First-principles data

amorphous 88HfO2·12SiO2 by r2SCAN (remark: a learned potential made the glass) => static dielectric constant 16.2
amorphous Y44Al31Ta25 oxide by r2SCAN (remark: a learned potential made the glass) => static dielectric constant 15.9
a-B0.5Si0.5O0.7N0.7 by r2SCAN (remark: a learned potential made the glass) => static dielectric constant 5.26
amorphous Zr57Hf28La15 oxide by r²SCAN+rVV10 (remark: a learned potential made the glass) => density 6.723 g/cm³, Young's modulus 133 GPa, mean coordination of the cations 6.61, mean bond length 2.189 Å, formation energy -3.71 eV/atom
amorphous 64.6HfO2-24.2Al2O3-11.2ZrO2 (mol%) by r²SCAN+rVV10 (remark: a learned potential made the glass) => density 7.185 g/cm³, Young's modulus 157 GPa, mean coordination of the cations 5.79, mean bond length 2.019 Å, formation energy -3.55 eV/atom
amorphous As10Te90 by r²SCAN with HSE06's shift (remark: a learned potential made the glass; this method failed a lab check: Tauc gap, between like materials) => calculated Tauc gap 0.561 eV
amorphous 38.7Nb2O5-29.4La2O3-31.9HfO2 (mol%) by r2SCAN (remark: a learned potential made the glass) => static dielectric constant 23.4
amorphous 63.4ZnO-24.2In2O3-12.4SiO2 (mol%) by r²SCAN with HSE06's shift (remark: a learned potential made the glass) => refractive index at 633 nm 2.023
amorphous As44Ge16P7Se33 by r²SCAN with HSE06's shift (remark: a learned potential made the glass; this method failed a lab check: Tauc gap, between like materials) => calculated Tauc gap 1.11 eV
a-Ge10Te77Se13 by r²SCAN with HSE06's shift (remark: a learned potential made the glass; this method failed a lab check: Tauc gap, between like materials) => calculated Tauc gap 0.633 eV
Fe51Co21B19Zr9 metallic glass by r2SCAN (remark: a learned potential made the glass) => density 7.474 g/cm³, mean coordination 12.1, mean bond length 2.527 Å, formation energy -0.0323 eV/atom
a-Ge15As7Se64Te14 by r²SCAN with HSE06's shift (remark: a learned potential made the glass) => refractive index at 1550 nm 2.741
amorphous 44.4CaO-44.4SiO2-11.1Al2O3 (mol%) by r²SCAN with HSE06's shift (remark: a learned potential made the glass) => calculated Tauc gap 6.24 eV, refractive index at 633 nm 1.630
amorphous 83.7HfO2-8.7Nb2O5-7.6SiO2 (mol%) by r²SCAN+rVV10 (remark: a learned potential made the glass) => density 7.950 g/cm³, Young's modulus 124 GPa, mean coordination of the cations 6.15, mean bond length 2.066 Å, formation energy -3.50 eV/atom
amorphous 69.5Ta2O5-30.5TeO2 (mol%) by r²SCAN+rVV10 (remark: a learned potential made the glass) => density 7.192 g/cm³, Young's modulus 85.6 GPa, mean coordination of the cations 5.37, mean bond length 1.956 Å, formation energy -2.72 eV/atom
amorphous 45.1SnO2-23.1ZnO-22WO3-9.9Al2O3 (mol%) by r²SCAN+rVV10 (remark: a learned potential made the glass) => density 6.040 g/cm³, Young's modulus 103 GPa, mean coordination of the cations 5.24, mean bond length 1.966 Å, formation energy -2.08 eV/atom
amorphous 34SiO2·7TiO2·59TeO2 by r²SCAN+rVV10 (remark: a learned potential made the glass) => density 4.441 g/cm³, Young's modulus 52.4 GPa, mean coordination of the cations 4.14, mean bond length 1.843 Å, formation energy -1.87 eV/atom
a-Ga30Ge27Te35Se8 by r²SCAN with HSE06's shift (remark: a learned potential made the glass; this method failed a lab check: Tauc gap, between like materials) => calculated Tauc gap 0.771 eV
amorphous 44.1BaO-42.9SiO2-13La2O3 (mol%) by r²SCAN with HSE06's shift (remark: a learned potential made the glass) => calculated Tauc gap 5.67 eV, refractive index at 633 nm 1.775
a-Ge10Se85Te5 by r²SCAN with HSE06's shift (remark: a learned potential made the glass) => refractive index at 1550 nm 2.667
amorphous 12ZrO2·88TeO2 by r²SCAN with HSE06's shift (remark: a learned potential made the glass) => calculated Tauc gap 3.52 eV, refractive index at 633 nm 2.169
amorphous 19.1La2O3-4.3Al2O3-76.5TeO2 (mol%) by r²SCAN+rVV10 (remark: a learned potential made the glass) => density 5.530 g/cm³, Young's modulus 48.7 GPa, mean coordination of the cations 5.01, mean bond length 2.204 Å, formation energy -2.05 eV/atom
amorphous B50Al31P19 oxide by r²SCAN with HSE06's shift (remark: a learned potential made the glass) => calculated Tauc gap 7.41 eV, refractive index at 633 nm 1.501
amorphous 55HfO2·26ZrO2·19TiO2 by r²SCAN+rVV10 (remark: a learned potential made the glass) => density 7.475 g/cm³, Young's modulus 138 GPa, mean coordination of the cations 6.33, mean bond length 2.087 Å, formation energy -3.62 eV/atom
amorphous 81.8SiO2-10.5Na2O-7.7ZrO2 (mol%) by r2SCAN (remark: a learned potential made the glass) => static dielectric constant 5.24
a-Hf0.55Y0.45O1.041N0.49 by r²SCAN with HSE06's shift (remark: a learned potential made the glass) => calculated Tauc gap 3.70 eV, refractive index at 633 nm 2.245
amorphous 34.2Al2O3-52.3SiO2-13.4ZrO2 (mol%) by r²SCAN with HSE06's shift (remark: a learned potential made the glass) => calculated Tauc gap 5.71 eV, refractive index at 633 nm 1.659
a-Si0.95Al0.05O0.237N1.158 by r²SCAN+rVV10 (remark: a learned potential made the glass) => density 3.010 g/cm³, Young's modulus 240 GPa, mean coordination of the cations 4.03, mean bond length 1.734 Å, formation energy -1.35 eV/atom
amorphous Hf61Ba39 oxide by r²SCAN+rVV10 (remark: a learned potential made the glass) => density 7.390 g/cm³, Young's modulus 77.9 GPa, mean coordination of the cations 6.32, mean bond length 2.386 Å, formation energy -3.56 eV/atom
amorphous 91.9ZrO2-5.4Sc2O3-2.7Ta2O5 (mol%) by r²SCAN with HSE06's shift (remark: a learned potential made the glass) => calculated Tauc gap 5.00 eV, refractive index at 633 nm 2.193
amorphous 63.9Nb2O5-36.1SiO2 (mol%) by r2SCAN (remark: a learned potential made the glass) => static dielectric constant 16.7
a-Ga27Ge18Se55 by r²SCAN with HSE06's shift (remark: a learned potential made the glass; this method failed a lab check: Tauc gap, between like materials) => calculated Tauc gap 1.43 eV